| Compound | System | Theory | Remark | Result |
|---|---|---|---|---|
| wet-etch step in which aqueous OH⁻ cleaves Ge(OH)3-F at the Ge-F bond | 3 additional explicit H₂O, etchant at 1 mol L⁻¹, alternative pathway (associative) rather than the lowest found | r2SCAN-D4/SMD//B3LYP-D4 | this method missed its lab check | Δ‡G at 25 °C (greatest increase from the reactants or any preceding local minimum) 23.4 kJ mol⁻¹ |
| reaction in water of the H2F3⁻ anion with the silicon nitride model compound Si(NH2)3-NHSiH3 to break the Si–N bond | 3 additional explicit water molecules, 1 M etchant, associative mechanism | LC-ωPBE-D3(BJ)/SMD//B3LYP-D4 | this method missed its lab check | free energy of the pre-reaction complex with respect to the isolated reactants at 25 °C -4.8 kJ mol⁻¹; ΔG_TS1 relative to the sum of the isolated reactants (Si–F bond making, T = 25 °C) 17.9 kJ mol⁻¹; Gibbs free energy of the first intermediate (adduct) relative to the separated reactants at 25 °C -43.3 kJ mol⁻¹; ΔG(separated reactants → TS2) at 25 °C with 2 H transfers in TS2 -6.3 kJ mol⁻¹; Gibbs free energy of the second intermediate (adduct) relative to the separated reactants at 25 °C -32.7 kJ mol⁻¹; TS3 free energy vs. free reactants (Si-N bond rupture, 25 °C) -4.1 kJ mol⁻¹ |
| the gas-phase dissociative electron attachment e⁻ + Pt(CO)2 → Pt(CO)⁻ + CO | - | ωB97M-V//ωB97X-D3(BJ) | not checked against measurements | thermochemical threshold at 0 K 0.99 eV |
| amorphous In-Zn oxide (In:Zn = 5:1) | In atom (bonded to 5 O at 2.03 to 2.29 Å), defect-free, quenched sample 2 | HSE06 on r2SCAN geometries | such values missed their lab check, which had only other elements; a learned potential made the glass | quadrupole coupling constant C_Q of ¹¹⁵In 303 MHz |